Simulation summary

Task: estimate the HSE06+D3 result for CsVI3 [P63/mmc].
Answer: computed VBM–CBM gap 3.60 eV

Task: estimate the r²SCAN+rVV10 result for PbSe [I4/m].
Answer: density ρ 7.43 g/cc, E_hull (compound itself excluded from the hull) 134 meV per atom and cohesive energy (E_coh) 3.44 eV/atom
When PbSe (Fm-3m) is measured, the cohesive energy is 2.71 eV per atom (heats of formation). When PbSe (clausthalite, Fm-3m) is measured, the density is 8.1 g/cm³ (288 K).

Task: estimate the r²SCAN+rVV10 result for NaCu2Sb2 [I4/mmm].
Answer: formation energy from the elements -0.13 eV/atom

Q: What does r²SCANh give for YAlCl6 [P312]?
A: The magnetic moment per atom is 0.00 Bohr magnetons per atom.

Q: What does r²SCAN+U give for Cs2FeO3 [C2/c]?
A: The density ρ is 5.27 g/cc.

Q: What does HSE06 give for BaNiAs2 [Cmcm]?
A: The computed VBM–CBM gap is 0.83 eV.

Q: What does r2SCAN give for KIr2B [P4/mmm]?
A: The V/N is 22.4 Å³/atom.

Q: What does r²SCAN+U give for LiNi2FeO4 [Cmmm]?
A: The computed VBM–CBM gap is 1.83 eV.